DFT (r2SCAN) gives the SrMg2Ag(001) surface (space group Cmcm) (16.9 Å film) a work function φ of 3.32 eV.

r2SCAN+SOC gives the (110) surface of Y2ZrAs3 (space group I4/mmm) (11.2 Å film) a work function φ of 3.50 eV.

GAM gives Ca incorporated on the Pt sublattice in Pt2CuAl (space group P4/mmm) (1 in 16) an average DOS within approximately ±0.4 eV of the Fermi level of 0.286 states/eV per atom.

DFT (LDA) gives Ag3Al (space group R-3m) (remark: doubtful: it includes the strain energy of another functional's geometry) a formation energy per atom of -0.04 eV per atom.

hybrid DFT (HSE06) gives the Ga3NAsSb(010) surface (space group Imm2) (9.8 Å film) an average DOS within approximately ±0.2 eV of the Fermi level of 0.120 states/eV per atom.

DD-PBE0 gives B incorporated on the Al sublattice (site 3 of 3) in In2GaAl3N6 (space group Pm) (1 in 6) a theoretical largest energy gap near the Fermi level of 2.834 eV and a theoretical energy gap between occupied and unoccupied states of 2.834 eV.

vdW-DF-C09 gives S incorporated on the F sublattice (site 1 of 2) in MgMoF6 (space group C2/m) (1 in 24) a total spin moment ms of the cell of 7 Bohr magnetons and a largest atomic spin magnetic moment of 1.594 Bohr magnetons.

DFT-PBEsol predicts that VCr3 (space group Cmcm) has an average volume per atom of 11.5 Å³/atom.

DFT-PBEsol predicts that BaRh6Si4 (space group P-6m2) has an average DOS within approximately ±0.4 eV of the Fermi level of 0.366 states/eV per atom.

MS-PBEl gives the (100) surface of MgCdS2 (space group Pna21) (7.1 Å film) an electron affinity (EA) of 3.39 eV.

r2SCAN+rVV10 predicts that Ru incorporated on the Ir sublattice (next to 8 Ir and 4 Ni) in Ir3Ni4 (space group I4/mmm) (1 in 15) has an average DOS within approximately ±0.4 eV of the Fermi level of 1.399 states/eV per atom.

DFT-PBEsol gives the ordered In0.8Al0.2N(010) surface (space group Cm) (5.1 Å film) a theoretical lowest direct bandgap of 0.550 eV.

BEEF-vdW predicts that the (0001) surface of CoAl3 (space group P63/mmc) (11.2 Å film) has a work function φ of 3.99 eV.

DFT-PBEsol predicts that TiAg2 (space group P6/mmm) has a C13 of 55.22 GPa, a C33 of 283.3 GPa, a C44 of 21.95 GPa, a Poisson's ratio (Voigt–Reuss–Hill average) of 0.352, a polycrystalline P-wave velocity of 4.611 km s⁻¹ and a transverse sound velocity vt of the polycrystalline aggregate of 2.205 km s⁻¹.

DFT (LDA) gives CaSc2In9 (space group P4/mmm) an average DOS within approximately ±0.4 eV of the Fermi level of 0.490 states/eV per atom.

DFT-PBEsol predicts that N substituting for C (next to 6 Hf) in Hf2Ta4C5 (space group C2/m) (1 in 15) has an average DOS within approximately ±0.4 eV of the Fermi level of 0.305 states/eV per atom.

DFT-PBEsol gives Al incorporated on the vanadium sublattice in MgVO3 (space group Cmcm) (1 in 8) (remark: doubtful: the cell's symmetry or starting geometry may have kept it from a lower structure) a substitution energy E_sub of -0.73 eV.

hybrid DFT (HSE06) predicts that ordered AgZnIn0.5Ga0.5S3 (space group P1) has a theoretical Eg of 1.75 eV.

DFT (r2SCAN) predicts that the (11-20) surface of BaNiCu2 (space group R3m) (4.2 Å film) has a work function φ of 3.32 eV.

DFT (r2SCAN) gives W3Mo3RuIr (space group R3) a unit cell dimension a of 7.037 Å and a unit-cell edge length c of 8.606 Å.

DFT (r2SCAN) predicts that ordered Tl2S0.5Te0.25Se0.25 (space group P-1) has a formation energy per atom of -0.40 eV per atom.

hybrid DFT (HSE06) predicts that the Cs2TlCl5(100) surface (space group I4mm) (11.6 Å film) has a theoretical Eg of 3.63 eV.

DFT-PBEsol gives Sn incorporated on the Cr sublattice in Cr2InTe4 (space group I41/amd) (1 in 8) a unit cell dimension a of 8.303 Å, a unit-cell edge length c of 11.69 Å, an average bond length at the dopant site (6 nearest neighbors) of 3.011 Å and a per-atom volume change ΔV/V0 of 2.524 %.

DFT-PBEsol predicts that V5Al (space group Cmmm) has a formation energy per atom of -0.10 eV per atom.